Relaxed structures from a DFT study of interstitial V at the perfect screw dislocation in Si (Fd-3m)

They can include metastable forms and reference structures, such as a clean host or a free molecule. Learned potentials proposed many of the starting structures, and made any amorphous part.

The defect in the dipole's cell (Si576V, charge +1, net moment 4 μB), relaxed in r2SCAN:
577
Lattice="20.3435 -18.8596 1.9249 19.8426 18.8596 -1.9245 0 0 15.3992" pbc="T T T"
Si 28.89 9.815 -0.956
Si 13.283 8.968 -0.685
Si 26.657 9.072 -0.736
Si 13.278 6.612 -0.623
Si 15.505 9.77 -0.551
Si 24.412 13.009 -0.574
Si 17.764 5.876 -0.459
Si 24.438 5.925 -0.531
Si 19.973 9.04 -0.491
Si 22.195 9.845 -0.534
Si 15.506 12.127 -0.519
Si 22.189 12.203 -0.483
Si 19.982 6.683 -0.448
Si 17.723 12.932 -0.443
Si 17.792 3.522 -0.318
Si 17.705 15.287 -0.312
Si 19.915 16.105 -0.291
Si 13.571 -0.451 0.05
Si 15.736 0.366 -0.027
Si 39.061 0.388 0.002
Si 19.847 18.456 -0.048
Si 5.595 0.441 0.08
Si 28.766 0.546 0.302
Si 24.639 -3.509 0.398
Si 13.504 -2.81 0.36
Si 5.486 2.785 0.358
Si 34.529 3.476 0.388
Si 26.86 -2.7 0.542
Si 32.311 2.656 0.513
Si 11.319 -3.701 0.644
Si 7.718 3.508 0.608
Si 11.306 -6.02 0.718
Si 7.71 5.883 0.704
Si 29.144 -6.679 0.844
Si 30.014 6.673 0.846
Si 30.022 9.032 0.92
Si 9.055 -6.685 1.043
Si 9.925 9.014 0.974
Si 9.925 6.651 1.052
Si 31.365 -5.926 1.189
Si 27.748 3.688 1.242
Si 27.763 6.007 1.169
Si 12.159 9.759 1.2
Si 25.546 9.848 1.238
Si 31.368 -3.562 1.285
Si 14.408 5.847 1.349
Si 25.545 12.213 1.3
Si 6.763 -2.664 1.379
Si 12.204 2.679 1.351
Si 16.632 6.644 1.441
Si 23.324 6.707 1.405
Si 16.627 9 1.391
Si 23.319 9.064 1.373
Si 18.847 9.805 1.434
Si 14.383 12.906 1.395
Si 4.545 -3.487 1.5
Si 33.59 -2.808 1.531
Si 25.566 2.795 1.531
Si 14.424 3.488 1.495
Si 21.105 5.903 1.484
Si 18.839 12.161 1.477
Si 21.057 12.967 1.466
Si 10.285 -0.549 1.603
Si 18.916 2.736 1.64
Si 21.128 3.547 1.618
Si 21.03 15.321 1.606
Si 33.511 -0.462 1.807
Si 25.496 0.437 1.846
Si 23.333 -0.382 1.921
Si 2.195 0.417 1.905
Si 12.405 0.355 1.884
Si 18.99 0.386 1.908
Si 35.723 0.362 1.908
Si 16.782 -0.43 1.957
Si 6.674 -0.339 2.027
Si 19.159 -16.121 2.177
Si 21.37 -15.305 2.2
Si 21.276 -3.54 2.21
Si 16.831 -2.783 2.187
Si 21.347 -12.951 2.332
Si 19.087 -6.7 2.339
Si 21.305 -5.894 2.35
Si 14.619 -3.587 2.291
Si 23.486 -2.723 2.257
Si 35.663 2.706 2.26
Si 4.361 3.575 2.284
Si 16.883 -12.217 2.372
Si 23.566 -12.149 2.408
Si 16.875 -9.86 2.423
Si 23.564 -9.791 2.441
Si 19.097 -9.056 2.381
Si 14.631 -5.942 2.42
Si 14.66 -13.021 2.462
Si 25.786 -6.631 2.515
Si 10.154 -2.772 2.511
Si 12.413 -9.088 2.622
Si 25.783 -8.986 2.579
Si 12.416 -6.74 2.63
Si 28.034 -3.502 2.583
Si 31.156 3.488 2.554
Si 28.023 -5.869 2.704
Si 8.813 2.868 2.655
Si 31.154 5.853 2.694
Si 28.784 0.573 2.795
Si 8.709 0.562 2.931
Si 28.893 9.831 2.899
Si 7.934 -5.866 3.035
Si 11.058 5.849 3.045
Si 32.51 -6.749 3.121
Si 28.91 2.875 3.08
Si 26.663 9.076 3.144
Si 7.946 -3.497 3.154
Si 30.249 -2.8 3.211
Si 11.061 3.482 3.184
Si 13.282 6.635 3.235
Si 26.661 6.72 3.154
Si 13.277 8.999 3.173
Si 24.44 5.933 3.329
Si 15.505 9.776 3.301
Si 22.193 9.837 3.313
Si 15.501 12.131 3.331
Si 24.41 12.997 3.265
Si 34.72 -3.6 3.445
Si 17.757 5.869 3.389
Si 19.977 6.676 3.398
Si 19.972 9.033 3.356
Si 22.188 12.194 3.363
Si 17.718 12.939 3.41
Si 3.396 -2.719 3.483
Si 15.564 2.699 3.476
Si 17.781 3.513 3.527
Si 24.457 3.578 3.456
Si 17.696 15.295 3.542
Si 36.929 -2.786 3.553
Si 22.247 2.768 3.565
Si 19.907 16.107 3.565
Si 26.766 -0.336 3.72
Si 3.238 -0.379 3.821
Si 36.883 -0.432 3.785
Si 15.606 0.357 3.831
Si 22.296 0.419 3.837
Si 32.517 0.362 3.838
Si 39.087 0.386 3.837
Si 19.831 18.457 3.832
Si 13.381 -0.458 3.931
Si 20.105 -0.401 3.863
Si 5.404 0.436 3.899
Si 30.4 -0.57 4.019
Si 22.495 -16.093 4.099
Si 18.036 -15.342 4.136
Si 17.951 -3.568 4.127
Si 20.162 -2.753 4.106
Si 24.634 -3.487 4.243
Si 13.49 -2.802 4.209
Si 5.472 2.795 4.21
Si 34.526 3.493 4.245
Si 18.009 -12.985 4.275
Si 24.687 -12.931 4.335
Si 20.229 -12.178 4.267
Si 20.221 -9.821 4.308
Si 15.755 -6.724 4.332
Si 22.436 -6.657 4.299
Si 17.973 -5.922 4.257
Si 13.541 -12.238 4.433
Si 15.758 -9.081 4.364
Si 22.443 -9.016 4.351
Si 24.659 -5.849 4.395
Si 26.853 -2.66 4.357
Si 32.307 2.685 4.383
Si 26.91 -12.15 4.507
Si 13.54 -9.885 4.5
Si 26.909 -9.795 4.52
Si 11.258 -3.524 4.458
Si 7.657 3.684 4.495
Si 11.266 -5.899 4.554
Si 7.669 6.004 4.57
Si 29.144 -6.685 4.695
Si 30.021 6.659 4.685
Si 29.139 -9.044 4.768
Si 9.928 9.024 4.824
Si 30.021 9.021 4.763
Si 9.05 -6.665 4.902
Si 9.921 6.665 4.897
Si 31.392 -6.013 5.03
Si 27.805 5.895 5.032
Si 31.416 -3.689 5.109
Si 27.812 3.523 5.119
Si 12.154 9.779 5.076
Si 25.532 9.872 5.089
Si 6.773 -2.696 5.199
Si 12.214 2.649 5.229
Si 14.409 5.832 5.196
Si 16.628 8.998 5.239
Si 23.313 9.066 5.225
Si 25.532 12.225 5.155
Si 4.552 -3.505 5.338
Si 14.433 3.469 5.348
Si 21.097 5.907 5.333
Si 16.632 6.639 5.291
Si 23.315 6.71 5.257
Si 18.85 9.804 5.281
Si 18.845 12.161 5.322
Si 14.384 12.903 5.254
Si 21.065 12.97 5.313
Si 33.606 -2.825 5.377
Si 25.584 2.791 5.384
Si 8.69 0.531 5.452
Si 18.907 2.737 5.486
Si 21.118 3.553 5.464
Si 21.042 15.327 5.45
Si 33.668 -0.473 5.673
Si 6.57 -0.372 5.732
Si 18.969 0.386 5.733
Si 25.699 0.448 5.672
Si 16.779 -0.433 5.759
Si 23.471 -0.371 5.768
Si 2.196 0.415 5.807
Si 35.827 0.366 5.765
Si 12.301 0.324 5.878
Si 19.168 -16.123 6.023
Si 21.379 -15.312 6.047
Si 16.825 -2.783 6.027
Si 14.614 -3.592 6.135
Si 21.288 -3.529 6.064
Si 23.505 -2.713 6.115
Si 35.679 2.707 6.101
Si 4.358 3.574 6.14
Si 21.355 -12.956 6.18
Si 16.885 -12.209 6.224
Si 19.1 -9.048 6.233
Si 19.092 -6.692 6.192
Si 21.312 -5.885 6.201
Si 14.664 -13.01 6.322
Si 23.574 -12.153 6.258
Si 16.879 -9.851 6.275
Si 23.566 -9.796 6.289
Si 14.631 -5.946 6.26
Si 12.408 -9.085 6.443
Si 25.793 -9.012 6.422
Si 12.408 -6.728 6.431
Si 25.785 -6.648 6.358
Si 28 -3.489 6.404
Si 8.821 2.754 6.361
Si 31.142 3.499 6.424
Si 28.011 -5.86 6.545
Si 10.164 -2.882 6.504
Si 30.356 -0.522 6.517
Si 31.141 5.867 6.552
Si 28.89 9.817 6.743
Si 10.266 -0.577 6.781
Si 7.918 -5.862 6.894
Si 30.24 -2.841 6.943
Si 11.041 5.845 6.887
Si 32.499 -6.72 7.012
Si 7.916 -3.496 7.033
Si 11.029 3.477 7.006
Si 26.654 6.724 6.961
Si 13.284 8.966 7.013
Si 26.657 9.074 6.968
Si 28.938 2.786 7.058
Si 13.278 6.61 7.076
Si 15.505 9.768 7.149
Si 24.413 13.009 7.126
Si 17.764 5.876 7.241
Si 24.438 5.928 7.171
Si 19.974 9.039 7.209
Si 22.196 9.844 7.166
Si 15.508 12.125 7.181
Si 22.19 12.202 7.217
Si 34.72 -3.607 7.297
Si 3.416 -2.721 7.324
Si 15.581 2.706 7.335
Si 24.45 3.573 7.3
Si 19.982 6.683 7.251
Si 17.725 12.931 7.257
Si 36.924 -2.785 7.415
Si 22.238 2.768 7.404
Si 17.791 3.522 7.381
Si 17.707 15.286 7.387
Si 19.916 16.104 7.408
Si 32.387 0.376 7.508
Si 22.289 0.415 7.638
Si 13.57 -0.452 7.749
Si 3.372 -0.377 7.679
Si 20.082 -0.402 7.687
Si 26.695 -0.363 7.723
Si 36.866 -0.435 7.678
Si 15.735 0.365 7.673
Si 39.058 0.387 7.711
Si 19.849 18.456 7.654
Si 5.596 0.441 7.78
Si 28.828 0.56 7.904
Si 22.489 -16.091 7.961
Si 18.045 -15.336 7.981
Si 17.942 -3.563 7.973
Si 20.154 -2.752 7.951
Si 18.014 -12.982 8.122
Si 20.233 -12.177 8.112
Si 22.436 -6.662 8.149
Si 17.966 -5.918 8.106
Si 24.64 -3.502 8.097
Si 13.504 -2.811 8.059
Si 5.486 2.786 8.058
Si 34.537 3.487 8.083
Si 24.689 -12.93 8.195
Si 20.223 -9.822 8.156
Si 15.754 -9.077 8.214
Si 22.444 -9.018 8.198
Si 15.746 -6.721 8.183
Si 24.659 -5.861 8.242
Si 26.862 -2.692 8.24
Si 32.316 2.678 8.215
Si 13.53 -12.22 8.284
Si 13.526 -9.857 8.347
Si 11.319 -3.701 8.343
Si 7.718 3.509 8.308
Si 26.904 -12.13 8.405
Si 26.906 -9.779 8.397
Si 11.306 -6.02 8.418
Si 7.71 5.884 8.403
Si 29.131 -6.672 8.539
Si 30.014 6.674 8.544
Si 29.143 -9.038 8.619
Si 30.021 9.033 8.62
Si 9.055 -6.684 8.743
Si 9.924 9.016 8.672
Si 9.925 6.651 8.751
Si 31.341 -5.904 8.893
Si 27.753 3.676 8.938
Si 27.766 5.999 8.871
Si 12.158 9.763 8.891
Si 25.546 9.85 8.94
Si 31.36 -3.513 8.999
Si 14.409 5.845 9.047
Si 25.546 12.214 9.001
Si 6.764 -2.664 9.078
Si 12.204 2.678 9.05
Si 16.632 6.644 9.14
Si 23.323 6.708 9.106
Si 16.627 9 9.091
Si 23.319 9.065 9.074
Si 18.847 9.805 9.133
Si 14.382 12.907 9.092
Si 4.546 -3.487 9.2
Si 33.605 -2.819 9.229
Si 25.566 2.794 9.23
Si 14.425 3.487 9.193
Si 21.104 5.904 9.183
Si 18.841 12.16 9.176
Si 21.058 12.967 9.165
V 30.735 -0.803 9.257
Si 10.285 -0.549 9.303
Si 18.915 2.736 9.339
Si 21.127 3.548 9.317
Si 21.031 15.321 9.305
Si 33.469 -0.472 9.488
Si 25.51 0.437 9.55
Si 23.342 -0.382 9.618
Si 2.197 0.417 9.606
Si 12.405 0.354 9.583
Si 18.988 0.386 9.605
Si 35.695 0.378 9.603
Si 16.781 -0.43 9.656
Si 6.676 -0.339 9.727
Si 19.157 -16.121 9.879
Si 21.369 -15.306 9.901
Si 21.275 -3.54 9.909
Si 16.831 -2.783 9.886
Si 21.346 -12.951 10.032
Si 19.087 -6.699 10.038
Si 21.306 -5.894 10.049
Si 14.619 -3.588 9.99
Si 23.486 -2.724 9.957
Si 35.652 2.717 9.964
Si 4.361 3.574 9.984
Si 16.885 -12.215 10.071
Si 23.565 -12.15 10.108
Si 16.876 -9.857 10.123
Si 23.562 -9.792 10.14
Si 19.098 -9.055 10.081
Si 14.631 -5.942 10.12
Si 14.66 -13.013 10.161
Si 25.779 -6.634 10.216
Si 10.154 -2.773 10.211
Si 12.414 -9.088 10.321
Si 25.782 -8.988 10.279
Si 12.416 -6.74 10.33
Si 28.015 -3.515 10.28
Si 31.149 3.485 10.254
Si 28.016 -5.88 10.409
Si 8.813 2.868 10.355
Si 31.148 5.851 10.394
Si 28.791 0.514 10.598
Si 8.71 0.562 10.631
Si 28.892 9.83 10.6
Si 7.935 -5.866 10.735
Si 11.059 5.849 10.744
Si 32.507 -6.742 10.813
Si 28.909 2.839 10.771
Si 26.663 9.073 10.843
Si 7.947 -3.497 10.854
Si 11.061 3.483 10.883
Si 13.283 6.635 10.93
Si 26.661 6.715 10.855
Si 13.278 8.997 10.866
Si 30.194 -2.781 10.981
Si 24.439 5.932 11.028
Si 15.505 9.778 10.999
Si 22.192 9.838 11.013
Si 15.5 12.135 11.031
Si 24.409 12.999 10.965
Si 17.757 5.869 11.088
Si 19.976 6.677 11.098
Si 19.971 9.033 11.056
Si 22.188 12.195 11.064
Si 17.718 12.94 11.107
Si 34.727 -3.598 11.154
Si 3.396 -2.719 11.182
Si 15.564 2.699 11.176
Si 17.78 3.512 11.226
Si 24.454 3.578 11.155
Si 17.699 15.296 11.242
Si 36.934 -2.785 11.251
Si 22.244 2.768 11.262
Si 19.909 16.108 11.263
Si 26.748 -0.371 11.434
Si 3.242 -0.378 11.52
Si 36.866 -0.432 11.479
Si 15.606 0.357 11.53
Si 22.293 0.417 11.53
Si 32.447 0.359 11.545
Si 39.077 0.387 11.529
Si 19.83 18.458 11.525
Si 13.38 -0.458 11.631
Si 20.102 -0.403 11.558
Si 5.407 0.436 11.598
Si 22.494 -16.094 11.799
Si 18.033 -15.343 11.838
Si 17.95 -3.569 11.827
Si 20.161 -2.754 11.805
Si 24.624 -3.498 11.945
Si 13.49 -2.803 11.908
Si 5.473 2.795 11.909
Si 18.005 -12.987 11.976
Si 24.687 -12.932 12.035
Si 20.226 -12.181 11.967
Si 20.218 -9.824 12.008
Si 15.754 -6.726 12.032
Si 22.431 -6.663 12
Si 17.972 -5.924 11.957
Si 30.323 -0.563 11.982
Si 34.512 3.485 11.952
Si 13.537 -12.241 12.134
Si 15.756 -9.083 12.064
Si 22.44 -9.021 12.051
Si 24.653 -5.858 12.098
Si 26.846 -2.689 12.073
Si 32.282 2.686 12.093
Si 26.91 -12.152 12.207
Si 13.537 -9.887 12.2
Si 26.908 -9.797 12.22
Si 11.258 -3.525 12.158
Si 7.658 3.684 12.194
Si 11.266 -5.9 12.254
Si 7.669 6.003 12.269
Si 29.143 -6.691 12.398
Si 30.017 6.652 12.387
Si 29.139 -9.049 12.468
Si 9.929 9.022 12.524
Si 30.019 9.016 12.464
Si 9.05 -6.666 12.602
Si 9.922 6.665 12.596
Si 31.394 -6.023 12.723
Si 27.804 5.878 12.728
Si 31.43 -3.701 12.811
Si 27.809 3.5 12.82
Si 12.159 9.771 12.768
Si 25.531 9.872 12.787
Si 6.773 -2.696 12.898
Si 12.214 2.65 12.928
Si 14.408 5.835 12.895
Si 16.627 8.999 12.938
Si 23.313 9.067 12.924
Si 25.531 12.226 12.854
Si 4.552 -3.504 13.038
Si 14.433 3.471 13.047
Si 21.097 5.907 13.032
Si 16.631 6.64 12.99
Si 23.314 6.71 12.957
Si 18.849 9.805 12.981
Si 18.844 12.162 13.022
Si 14.383 12.91 12.952
Si 21.064 12.971 13.012
Si 33.61 -2.817 13.08
Si 25.578 2.781 13.079
Si 8.69 0.532 13.152
Si 18.907 2.737 13.185
Si 21.118 3.552 13.163
Si 21.041 15.328 13.15
Si 33.648 -0.463 13.372
Si 6.571 -0.372 13.432
Si 18.969 0.385 13.43
Si 25.677 0.437 13.372
Si 16.779 -0.433 13.458
Si 23.454 -0.377 13.464
Si 2.195 0.415 13.502
Si 35.815 0.364 13.457
Si 12.302 0.324 13.577
Si 19.165 -16.124 13.724
Si 21.378 -15.314 13.746
Si 16.824 -2.784 13.727
Si 14.614 -3.593 13.835
Si 21.284 -3.533 13.764
Si 23.499 -2.719 13.817
Si 35.674 2.703 13.804
Si 4.358 3.573 13.839
Si 21.353 -12.958 13.88
Si 16.88 -12.214 13.925
Si 19.097 -9.052 13.933
Si 19.089 -6.696 13.892
Si 21.309 -5.889 13.902
Si 14.655 -13.016 14.024
Si 23.572 -12.156 13.957
Si 16.875 -9.856 13.975
Si 23.563 -9.8 13.99
Si 14.63 -5.948 13.96
Si 12.406 -9.089 14.144
Si 25.79 -9.019 14.123
Si 12.407 -6.731 14.131
Si 25.782 -6.658 14.06
Si 28.007 -3.512 14.114
Si 8.822 2.754 14.061
Si 31.117 3.483 14.14
Si 10.164 -2.882 14.204
Si 28.008 -5.877 14.252
Si 31.134 5.854 14.254
Si 10.267 -0.577 14.481
Si 30.386 -0.593 14.479
Si 7.918 -5.862 14.594
Si 11.042 5.845 14.587
Si 32.506 -6.735 14.706
Si 7.916 -3.496 14.733
Si 30.257 -2.907 14.655
Si 11.03 3.478 14.706
Si 26.653 6.721 14.655
Si 28.91 2.758 14.772
Si 34.718 -3.597 15.007
Si 3.415 -2.72 15.024
Si 15.581 2.708 15.035
Si 24.45 3.57 14.998
Si 36.925 -2.785 15.112
Si 22.238 2.766 15.103
Si 32.421 0.331 15.278
Si 22.283 0.414 15.338
Si 3.369 -0.376 15.377
Si 20.078 -0.403 15.387
Si 26.658 -0.378 15.412
Si 36.871 -0.435 15.37
Si 22.489 -16.092 15.66
Si 18.041 -15.338 15.681
Si 17.94 -3.564 15.673
Si 20.152 -2.753 15.651
Si 18.012 -12.984 15.822
Si 20.231 -12.18 15.812
Si 22.434 -6.665 15.849
Si 17.964 -5.921 15.806
Si 24.689 -12.931 15.894
Si 20.221 -9.824 15.856
Si 15.751 -9.081 15.915
Si 22.442 -9.021 15.898
Si 15.744 -6.724 15.883
Si 24.656 -5.866 15.943
Si 13.523 -12.228 15.988
Si 13.523 -9.864 16.048
Si 26.904 -12.132 16.105
Si 26.906 -9.782 16.098
Si 29.143 -9.041 16.32
